First-principles data

- MnFe4Pt3Pd4 (Pmmm): PBEsol (remark: not the ground state) total magnetic moment per atom 1.51 Bohr magnetons per atom
- Co3Si (Fm-3m), on the lattice of Ru3Si: r2SCAN total magnetic moment per atom 1.31 Bohr magnetons per atom
- monoclinic TiCsSe2 (C2/c), (100) biaxial strain, ε = -2%: PBEsol total magnetic moment per atom 0.25 Bohr magnetons per atom
- tetragonal TlCoRhTi (I-4m2), keeping the TiRhCoCd lattice: WC total magnetic moment per atom 0.23 Bohr magnetons per atom
- rutile VO2 (P42/mnm), -3% uniaxial strain along [110]: PBEsol total magnetic moment per atom 0.33 Bohr magnetons per atom
- orthorhombic NiFe7 (Pmmm), (001) biaxial strain, ε = -2.25%: PBEsol total magnetic moment per atom 2.07 Bohr magnetons per atom
- tetragonal Sn7Fe5 (I4mm): PBEsol total magnetic moment per atom 0.56 Bohr magnetons per atom
- Mn2FePtPd2 (P4mm), +3% uniaxial strain along [110]: MS-PBEl (remark: not the ground state) total magnetic moment per atom 2.13 Bohr magnetons per atom
- tetragonal RhSi4O10 (P4/ncc): DD-r2SCANH total magnetic moment per atom 0.20 Bohr magnetons per atom
- Mn2In3 (P4/m): r2SCAN (remark: not the ground state) total magnetic moment per atom 1.62 Bohr magnetons per atom
- trigonal Co2Fe7 (P-3m1), (0001) biaxial strain, ε = +1.5%: optPBE-vdW total magnetic moment per atom 2.35 Bohr magnetons per atom
- tetragonal MnZn4Se4Te (I-4), keeping the Cd4MnSe4Te lattice: TM total magnetic moment per atom 0.50 Bohr magnetons per atom
- RhMn (Pm-3m): WC total magnetic moment per atom 2.04 Bohr magnetons per atom
- orthorhombic FePdSrAs2 (F222), +1.6% axial strain in the [001] direction: r2SCAN total magnetic moment per atom 0.00 Bohr magnetons per atom
- orthorhombic Ni5Co7 (Pmm2), +2% axial strain in the [001] direction: r2SCAN total magnetic moment per atom 1.34 Bohr magnetons per atom
- tetragonal Mn5WSc4 (P4/mmm), moments aligned ferromagnetically: HSE06 total magnetic moment per atom 1.01 Bohr magnetons per atom
- tetragonal Co5MoSi4 (P4/mmm), keeping the MoRu5Si4 lattice: r2SCAN total magnetic moment per atom 0.45 Bohr magnetons per atom
- cubic SnPu (Fm-3m): r2SCAN (remark: not the ground state) total magnetic moment per atom 2.71 Bohr magnetons per atom
- tetragonal Al2Pd5U (I4/mmm), (110) biaxial strain, ε = +0.75%: r2SCAN total magnetic moment per atom 0.29 Bohr magnetons per atom
- tetragonal SnZnMn6N2 (P4/mmm): PBEsol total magnetic moment per atom 0.60 Bohr magnetons per atom
- trigonal Ga2NiRh3 (P-3m1), -3% axial strain in the [1-100] direction: PBEsol total magnetic moment per atom 0.16 Bohr magnetons per atom
- hexagonal MnRb2F6 (P63mc), moments aligned ferromagnetically: WC total magnetic moment per atom 0.33 Bohr magnetons per atom
- hexagonal MnGe (P6/mmm): HSEsol total magnetic moment per atom 1.86 Bohr magnetons per atom [observed: MnGe (B20, P213): saturation moment per atom 0.95 μB (in a saturating field, 5 K, approximate; field-induced technical saturation above about 13 T, helimagnet, magnetization curves)]
- orthorhombic Al5Co6W (Cmmm), magnetic moments reversed on every other (001) plane: v2-sregTM total magnetic moment per atom 0.00 Bohr magnetons per atom